* the aqueous cleavage of the Si-Si bond of SiH(OSiH3)2-SiH3 (a cluster model of silicon's native oxide) by OH⁻ with N(CH3)4⁺, 3 further explicit waters, etchant at 1 mol/L, its parts already together, associative path: LC-ωPBE-D3(BJ)/SMD//B3LYP-D4 (remark: this method missed its lab check) Gibbs energy of the product complex relative to the separated reactants (25 °C) -122.2 kJ/mol
* the gas-phase abstraction SiH(N(CH3)2)3 + F → Si(N(CH3)2)3 + HF: ωB97X-D3(BJ) F-H distance (new bond in the second product) 0.93 Å, F-H Mayer bond order (new bond in the second product) 0.97, Hirshfeld charge on the F in the second product -0.22 e
* GaN(10-10), with one F on each top Ga and one H on each top N, after replacing 6.1 N per nm² by 3 F each, 0.99 nm² cell: r2SCAN+rVV10 (remark: from a provisional projection) mean ICOHP of the intact back bonds to N before the modification (surface Ga bonded to 2 F of the added atoms) -5.63 eV, mean ICOHP of the intact back bonds to N after the modification (surface Ga bonded to 2 F of the added atoms) -5.76 eV
* AlSb (F-43m) with 6.25% of the Sb atoms replaced by Ge (1.1×10²¹ cm⁻³), non-SOC calculation, ordered array of charge-neutral dopants, undoped r2SCAN+rVV10 cell parameters: HSE06 on r2SCAN geometries (remark: not checked against measurements) dopant scattering potential for holes (rms matrix element times cell volume, between states 0.72 Å⁻¹ apart and 0.22 eV from the band edge) 47 eV Å³
* gas-phase ligand exchange ScCp3 + AlCl3 → ScCp2Cl + AlCpCl2: r2SCAN-D4//ωB97X-D3(BJ) (remark: not checked against measurements) reaction enthalpy at 298 K -45.5 kJ/mol
* Pd at the Ir/SiO₂ coincidence phase boundary, (111) plane of Ir against the O-terminated (0001) plane of α-quartz SiO₂, Γ = 1/0.83 atoms/nm², 13:4 interface supercell, twisted by 13.9°, SiO₂ lattice strained -0.4% and -0.4%: r2SCAN (remark: not checked against measurements; an idealized interface, with no sites tried inside the SiO2; the partner has distorted; the fracture surfaces are metastable; the bare oxygen-rich face may have a lower form) free-surface segregation energy from a substitutional site in bulk Ir (negative if bound) (solute on the Ir fracture surface) -0.54 eV
* HZO in P2₁, Mn_Zr, ordered compound, μi set to the pure elements: HSE06 (remark: a hybrid suits this metal reservoir poorly; not checked against measurements) formation energy with Fermi level at valence band top (charge -2) 11.09 eV
* SiH₃CH₃* on Si-terminated TaSi₂(10-12) precovered by CH₃O* at 7.9 nm⁻², surface cell area 1.53 nm²: rev-vdW-DF2 (remark: the surface itself rearranges; the layer rearranges into a lower form than its reference; an adsorbed state may be short-lived; it may split as it lands; the layer has a lower arrangement that the search missed; the search may have missed a lower arrangement of the layer; may include a further rebuilding of the surface) net Bader charge on the adsorbate 0.00 e, work function change on adsorption 0.09 eV, highest harmonic wavenumber of the adsorbate 3027 cm-1
* free-standing wurtzite (P6_3mc) AlN(10-10) slab with 6 cation layers, 3×2 lateral cell (92 Å²), no adsorbates, 1 substitutional Sc at Al sites, dopants in cation layer 1 from the surface: PBEsol on r2SCAN+rVV10 geometries (remark: the same calculation in r2SCAN+rVV10 missed its lab check) segregation energy from the film's middle (negative if favorable) -1.070 eV per Sc
* first transition state in the aqueous cleavage of the Si-O bond of Si(OH)3-OH by acid hydrolysis with H3O⁺, 6 further explicit waters, etchant at 1 mol/L, associative path; at this point: Si-O forms and H transfer: ωB97M-V/SMD//B3LYP-D4 Si-O Wiberg bond order (bond to the leaving group) 0.55, intrinsic atomic orbital charge on the central Si 1.91 e, intrinsic atomic orbital charge on the leaving O -0.75 e, Si-O Wiberg bond order (forming bond) 0.22
* IrO2 in P42/mnm, P trapped at a vacancy of Ir, P next to 6 O, including the vacancy's formation, P taken from P2 gas, removed Ir referred to the pure element: PBEsol on rescaled r2SCAN geometries (remark: not checked against measurements) solution energy (without zero-point energy) -3.10 eV, solution energy (with zero-point energy from r2SCAN) -3.05 eV
* Co on the Cu site at the CSL interface between Al-terminated θ-CuAl₂(001) and N-terminated TaN(0001) in the WC structure, Γ = 1/1.08 atoms/nm², 3:15 interface supercell, twisted by 15°, TaN lattice strained 0.1% and -3.7%: r2SCAN (remark: not checked against measurements; an idealized interface, with no sites tried inside the TaN) segregation energy from a substitutional site in bulk CuAl2 (negative if bound) (most stable site) 0.22 eV
* amorphous gallium-zinc oxide (2:1 Ga:Zn), O atom (bonded to 2 Ga and 1 Zn; to 2 Ga without the defect; 3.05 Å from the defect) at interstitial H (charge +1; as a hydroxyl; nearest metals Ga at 2.4 Å, Ga at 2.6 Å, Zn at 2.6 Å, Ga at 2.6 Å and Zn at 3.2 Å): r2SCAN (remark: not checked against measurements; a learned potential made the glass; without the cell's charged background, about 0.2 eV higher per unit of positive charge; with the core hole its sign may differ) initial-state O 1s binding-energy shift (relative to its element's mean in the defect-free film) 0.18 eV, initial-state O 1s binding-energy shift (relative to the same atom without the defect) 0.49 eV
* InGaZnO₄ in a low-density amorphous state at 4.75 g/cm³, In atom (with a share of the trapped electrons; neighbours O at 2.12, 2.17 and 2.22 Å; H at 2.22 Å; nearest metal In at 2.92 Å; 1.65 Å from the defect) at an O vacancy holding one H (charge -1; as H on metal; the missing O was bonded to 3 In; nearest metals In at 1.7 Å, In at 1.7 Å, In at 2.2 Å, Zn at 3.1 Å and Zn at 3.3 Å): HSE06 on r2SCAN geometries (remark: such values missed their lab check, which had only other elements; a learned potential made the glass; it may ionize in a larger cell; metals trap two of the electrons, and in HSE06 such forms are almost never as stable as charge +1; the sign means little, as η is near 1) quadrupole coupling C_Q of ¹¹⁵In -327 MHz, field-gradient asymmetry η 0.92
* Rh in Fm-3m, randomly placed Cu atoms on Rh sites, 12.0 per 100 lattice sites, atoms at rest, averaged over directions: r2SCAN + Kubo-Greenwood on PBEsol geometries residual resistivity 28.1 μΩ cm, residual resistivity per defect concentration 2.3 μΩ cm per % of sites
* tetragonal (P42/nmc) Hf0.5Zr0.5O2 with N on 3.12% of the anion sites and compensating vacancies on 1.56% of the O sites, clamped to the polar phase's (111) plane at +2% biaxial strain, in its own lowest orientation, one quasi-random Hf16Zr16O61N2 cell: PBEsol (remark: not checked against measurements; the tetragonal cell is distorted, and is tetragonal only on average) calculated band gap (counting any defect levels) 3.7 eV
* clean AlN(10-10) surface, reaction Al(CH3)3(g) → Al(CH3)2* + CH3* (dissociative adsorption; Al(CH3)2 goes to the N atom and CH3 to the Al atom) at two top atoms that face each other across a trough (bare Al and bare N), 1.23 nm² surface cell: ωB97M-V//r2SCAN+rVV10 (remark: r2SCAN+rVV10 missed its lab check on barriers; the saddle may be that of another motion) activation barrier (from the adsorbed state) 0.39 eV, transition-state energy (relative to the separated reactants) -2.67 eV, reverse barrier 0.73 eV
* single antimony adatom at a close-packed step of Ta(110): transition-state theory on r2SCAN+rVV10 with PBEsol's prefactor (remark: this method missed its lab check on barriers; the program warned about an electronic state; the slab's magnetism may be an artefact; the prefactor is assumed, and may be tenfold off) rate per path of descending the step by exchange (25 °C) 0.0064 s⁻¹, rate per path of descending the step by exchange (100 °C) 5.1 s⁻¹, rate per path of descending the step by exchange (250 °C) 10000 s⁻¹, rate per path of descending the step by exchange (400 °C) 700000 s⁻¹
* amorphous indium-zinc oxide (2:1 In:Zn), In atom (neighbours O at 2.05, 2.09, 2.10, 2.14 and 2.40 Å; nearest metal Zn at 2.95 Å; 3.5 Å from the defect) at interstitial H (charge +1; as a hydroxyl; nearest metals Zn at 2.4 Å, In at 2.6 Å, In at 2.8 Å, In at 2.8 Å and In at 3.4 Å): r2SCAN (remark: such values missed their lab check, which had only other elements; a learned potential made the glass; includes a lasting rearrangement of the glass) quadrupole coupling C_Q of ¹¹⁵In -250 MHz, field-gradient asymmetry η 0.62
* bare anatase TiO2(101), intact adsorbed acetylacetone (enol), coverage 0.86 per nm²: r2SCAN on r2SCAN+rVV10 geometries shift of the vacuum level by the adsorbate (relative to the adsorbate-free surface) -1.23 eV
* aniline adsorbed on Ge(110), with one H on each top Ge atom, coverage 0.74 per nm², intact: ωB97M-V//r2SCAN+rVV10 (remark: not checked against measurements) adsorption energy (negative if bound) -0.56 eV
* hafnia in Pca2₁, Zr_Hf–V_O center, charge +1, spin 1/2, on the O site with 3 Hf at a mean 2.10 Å, about C1 symmetry, nucleus: Zr with 6 O at 2.11 to 2.21 Å, part of the defect and with the most spin: HSE06 (remark: the electron may be partly the host's own) quadrupole coupling eQVzz/h of ⁹¹Zr -57.1 MHz, field-gradient asymmetry η 0.44, net spin on the atom (in its Voronoi cell) 0.281 electrons, net s spin on the atom (in its PAW sphere) 0.028 electrons, net p spin on the atom (in its PAW sphere) 0.009 electrons, net d spin on the atom (in its PAW sphere) 0.081 electrons
* amorphous mixed oxide of indium, gallium and zinc in the atomic proportions 3:2:1, O atom (neighbours Zn at 1.99 Å (which has 4 O), In at 2.16 Å (5 O), In at 2.17 Å (6 O), In at 2.46 Å (3 O); 2.4 Å from the defect) at an O vacancy (charge 0; the missing O was bonded to 3 In and 1 Ga; nearest metals In at 1.4 Å, Ga at 2.1 Å, In at 2.3 Å, In at 2.6 Å and Zn at 3.3 Å): r2SCAN with a full core hole (remark: such values missed their lab check; a learned potential made the glass; it may ionize in a larger cell) shift of the onset of the O K-edge absorption (relative to the same atom without the defect) -0.06 eV, shift of the centroid of the O K-edge absorption (relative to the same atom without the defect) -0.17 eV
* surface reaction RuOF₄_ads → RuOF₃_ads + F_ads on Ru(0001) with 11.8 × 10¹⁴ cm⁻² of preadsorbed H, surface cell area 1.02 nm²: harmonic transition-state theory on optB88-vdW//rev-vdW-DF2 (remark: the same calculation in rev-vdW-DF2 missed its lab check on clean surfaces' barriers; may be too fast, as any rise to the separated fragments isn't counted) log10 of the forward rate constant in s⁻¹ (200 °C) 12.4, log10 of the forward rate constant in s⁻¹ (300 °C) 12.5, log10 of the forward rate constant in s⁻¹ (400 °C) 12.6, log10 of the reaction probability per collision from the gas (300 °C, if the layer doesn't block it) 0.0
* C-type yttria, Al_Y–V_O center, charge -1, spin 1/2, on the Y site with 6 O at a mean 2.28 Å, about C1 symmetry, nucleus: O with 4 Y at 2.25 to 2.34 Å, 4.35 Å from the atom with the most spin: r2SCAN on HSE06 geometries quadrupole coupling eQVzz/h of ¹⁷O -0.92 MHz, net spin on the atom (in its Voronoi cell) 0.027 electrons
* gaseous Zr(NMe2)3(O2CH), name: tris(dimethylamido)(formato)zirconium: ωB97M-V//ωB97X-D3(BJ) N 2p share of the orbital emptied by vertical ionization 67 %, H 1s share of the orbital emptied by vertical ionization 17 %, Zr 4d share of the orbital emptied by vertical ionization 10 %, root-mean-square radius of the orbital emptied by vertical ionization 1.6 Å
* dissociation of adsorbed CH₃CH(CH₃)OH to adsorbed CH₃C(CH₃)OH and H on Mo(110) with 2.3 preadsorbed acetylacetonate ligands per nm², 1.75 nm² cell, acac: acetylacetonate: rev-vdW-DF2 (remark: the layer has a lower arrangement that the search missed; the barrier may be too high, as the path starts above the reactants' lowest state) C-H distance in the transition state (breaking bond) 1.50 Å, magnitude of the transition state's imaginary frequency (rigid slab) 1046 cm-1, net Bader charge on the adsorbate in the transition state -0.38 e, zero-point correction to the forward barrier -0.21 eV
* the reaction RuH(PF3)* → RuH* + PF3* on Al/Ru-terminated RuAl(110): RPBE//rev-vdW-DF2 (remark: a ligand is bound by another atom than usual; the saddle has no imaginary mode on a rigid slab) activation barrier from the adsorbed reactant 0.05 eV
* near-interface Si dangling bond backed by three Si, HfSiO₄ on Si(001), 0.6 Å into the Si from interface 1, the upper (001) face of Si against HfSiO4, total charge 0, reaction: Si-H + HF → Si-F + H2: HSE06 (remark: one path at one site in one model; not checked against measurements) forward barrier 1.44 eV, reverse barrier 1.68 eV, reaction energy (final less initial state) -0.24 eV
* an extra Ru atom in amorphous La2O3, charge +2, mean over cells: PBEsol on r2SCAN geometries (remark: not checked against measurements; a learned potential made the glass; a lower path may be missing; may be too low, as a lower state was found; a saddle is unconfirmed; the glass settles at the lowest site, which raises the barrier) barrier to migrate 10 Å from its lowest site 4.06 eV
* amorphous mixed oxide of indium, gallium and zinc in the atomic proportions 3:1:1, O atom (bonded to 2 In and 1 Zn; 3.91 Å from the defect) at an O vacancy with one H 3.9 Å away (charge +1; as H on metal; the missing O was bonded to 1 In and 3 Zn; the metals nearest to the vacant site are Zn at 2.0 Å, Zn at 2.1 Å, Zn at 2.4 Å, In at 2.5 Å and In at 3.0 Å): HSE06 on r2SCAN geometries (remark: such values missed their lab check; a learned potential made the glass) quadrupole coupling C_Q of ¹⁷O 5.12 MHz
* t-phase ZrO₂ (space group P42/nmc) with 9.38 cation% La and 9.38 cation% V, fully relaxed, single Zr₂₆La₃V₃O₆₄ SQS: HSE06 (remark: not checked against measurements; the tetragonal cell is distorted, and is tetragonal only on average) mean optical permittivity 4.72